Computed values

| crystal | system | theory | remark | result |
|---|---|---|---|---|
| gas-phase adduct of Ru(CO)$_{4}$ with SiH$_{2}$Cl$_{2}$ preceding oxidative addition to form Ru(SiH$_{2}$Cl)Cl(CO)$_{4}$ | calculated as a singlet | ωB97M-V//ωB97X-D3(BJ) | not checked against measurements | enthalpy relative to the separated reactants at 298 K -32.5 kJ/mol |
| fcc Al(111) / C54 TiSi2(001) junction | listed from the bottom up, matched at 3:1 surface cells, strained by up to 1.5%, close-packed rows parallel, with a the shortest axis and c the longest | PBEsol | the same calculation in r2SCAN missed its lab check; an idealized interface | Al/TiSi$_{2}$ work of adhesion, Al lower and TiSi$_{2}$ upper 2.59 J/m² |